ZrRhAs [F-43m]
functional: HSE06
calculated VBM–CBM gap: 1.74 eV